DFT results

compound	symmetry	case	functional	total net spin on aluminum atoms [electrons]	total net spin on germanium atoms [electrons]	total net spin on oxygen atoms [electrons]	total net spin on zinc atoms [electrons]
α-Al2O3	R-3c	Ge on Al's site next to Zn on Al's site, charge +1, spin 1/2, about C1 symmetry	DD-PBE0 on HSE06 geometries	-0.02	0.00	0.89	0.13